Computed values

- AlI3 on Al/Rh-terminated RhAl(110) in the presence of preadsorbed fluorine (11.9 × 10¹⁴ atoms/cm²), 1.01 nm² cell: rev-vdW-DF2 (remark: the surface itself rearranges; the layer rearranges into a lower form than its reference; an adsorbed state may be short-lived; it may split as it lands; the layer has a lower arrangement that the search missed; may include a further rebuilding of the surface) d(I_ads–Rh_surf), shortest 2.82 Å, d(I_ads–Al_surf), shortest 3.22 Å, maximum Al-I bond length within the adsorbate 2.58 Å